DFT results

NaCl, (110) film, about 8 Å thick, with Ag for the outermost Na
functional: PBE
average nearest-neighbour interatomic distance: 2.682 Å
vertical height h between the lowest and highest atoms: 6.088 Å
d_NN between a substituted site and the rest of the film: 2.662 Å

Cd2Ru2LaB [P4/mmm], Ag replacing Ru (Ag_{Ru}), substituted fraction x = 1/8
functional: PBEsol
density of electronic states g(E) within roughly 0.4 eV on either side of the Fermi level: 0.553 states/eV per atom